Simulation summary

crystal & theory & remark & result \\
\hline
asymmetric 46.8° grain boundary (1 -12 8)/(14 -3 2) (Σ19) in fluorite CoSi2 & RPBE & not checked against measurements; a lower structure may exist; may depend on the cell's size & interfacial energy of the grain boundary 1.18 J m⁻² \\
Σ97 (978)[11-2] symmetric tilt grain boundary in bcc W & DFT-r2SCAN & this method missed its lab check & interfacial energy of the grain boundary 2.746 J m⁻²; excess volume per unit interface area 0.31 Å \\
the Σ59 (553)[1-10] symmetric tilt grain boundary in fluorite NiSi2 & DFT-r2SCAN & not checked against measurements & interfacial energy of the grain boundary 0.879 J m⁻²; excess volume per unit interface area 0.44 Å \\
asymmetric 44.4° grain boundary (1 -11 5)/(-1 -1 1) (Σ21) in fcc Cu & DFT-r2SCAN & not checked against measurements & interfacial energy of the grain boundary 0.92 J m⁻² \\
Σ29 (520)[001] symmetric tilt grain boundary in fcc Al & DFT-r2SCAN & this method missed its lab check & interfacial energy of the grain boundary 0.687 J m⁻²; excess volume per unit interface area 0.50 Å \\
monoclinic ZrO$_{2}$ with a (102) twin boundary & DFT-PBEsol & not checked against measurements & specific grain boundary energy 0.986 J m⁻² \\
Σ59 (3 3 10)[1-10] symmetric tilt grain boundary in bcc Mo & RPBE & the same calculation in r2SCAN missed its lab check & specific grain boundary energy 1.960 J m⁻² \\
asymmetric tilt grain boundary in fcc Rh with tilt axis [111], θ = 56.4° and GB planes ($\bar{5}$ 9 $\bar{4}$)/($\bar{1}$8 7 11) & DFT-r2SCAN & not checked against measurements; may depend on the cell's size & interfacial energy of the grain boundary 1.28 J m⁻² \\
Σ11 (332)[1-10] symmetric tilt grain boundary in CsCl-type NiAl & RPBE & not checked against measurements & specific grain boundary energy 0.740 J m⁻² \\
[1$\bar{1}$0] symmetric tilt Σ51(551) GB in face-centred cubic Ir & DFT-PBEsol & the same calculation in r2SCAN missed its lab check & specific grain boundary energy 1.637 J m⁻² \\
Σ13 (510)[001] symmetric tilt grain boundary in CsCl-type IrAl & DFT-r2SCAN & not checked against measurements & interfacial energy of the grain boundary 1.287 J m⁻²; excess volume per unit interface area 0.44 Å \\
Σ = 3 [1$\bar{1}$0] (110)//(114) asymmetrical tilt boundary in NaCl-type HfN & DFT-PBEsol & not checked against measurements; a lower structure may exist & specific grain boundary energy 1.196 J m⁻² \\
(413) TB in β-Sn & RPBE & the same calculation in r2SCAN missed its lab check; a lower structure may exist; may depend on the cell's size; sensitive to the k-points & specific grain boundary energy 0.141 J m⁻² \\
Σ3 (111)[1-10] symmetric tilt grain boundary in rock-salt TiN & DFT-r2SCAN & not checked against measurements & interfacial energy of the grain boundary 0.437 J m⁻²; excess volume per unit interface area 0.09 Å \\
(201)[010] symmetric tilt grain boundary in θ-CuAl2 & RPBE & not checked against measurements; sensitive to the k-points & specific grain boundary energy 0.201 J m⁻² \\
Σ5 (310)[001] symmetric tilt grain boundary in bcc Nb & RPBE & the same calculation in r2SCAN missed its lab check & specific grain boundary energy 1.138 J m⁻² \\
Σ59 (7-13)[11-2] symmetric tilt grain boundary in diamond-cubic Si & DFT-PBEsol & not checked against measurements & specific grain boundary energy 0.654 J m⁻² \\
(305)[010] symmetric tilt boundary of C11b-MoSi$_{2}$ & DFT-PBEsol & not checked against measurements; a lower structure may exist & specific grain boundary energy 2.057 J m⁻² \\
(21$\bar{3}$2) twin boundary of hexagonal close-packed Os & RPBE & the same calculation in r2SCAN missed its lab check & specific grain boundary energy 2.364 J m⁻² \\
monoclinic HfO$_{2}$ with a (103) twin boundary & DFT-PBEsol & not checked against measurements; a lower structure may exist; may depend on the cell's size & specific grain boundary energy 1.519 J m⁻² \\
the (113)[1-10] symmetric tilt grain boundary in C11b WSi2 & RPBE & not checked against measurements & specific grain boundary energy 1.875 J m⁻² \\
25° ($\bar{2}$ 2 0 5)/($\bar{1}$ 1 0 1) asymmetric GB in hcp Ru & DFT-PBEsol & not checked against measurements & interfacial energy of the grain boundary 1.58 J m⁻² \\
bcc iron Σ17(530)[001] symmetrical tilt grain boundary & DFT-PBEsol & the same calculation in r2SCAN missed its lab check & specific grain boundary energy 1.913 J m⁻² \\
Σ9 (111)/(-1-15)[1-10] asymmetric tilt grain boundary in CsCl-type RhAl & DFT-r2SCAN & not checked against measurements & interfacial energy of the grain boundary 1.756 J m⁻²; excess volume per unit interface area 0.47 Å \\
the Σ7 (321)[-111] symmetric tilt grain boundary in rock-salt TiC & RPBE & not checked against measurements & specific grain boundary energy 2.176 J m⁻² \\
Σ29 (423)[11-2] symmetric tilt grain boundary in CsCl-type RuAl & DFT-r2SCAN & not checked against measurements & interfacial energy of the grain boundary 1.526 J m⁻²; excess volume per unit interface area 0.27 Å \\
the (21-34) twin boundary in hcp Re & DFT-PBEsol & the same calculation in r2SCAN missed its lab check & specific grain boundary energy 1.799 J m⁻² \\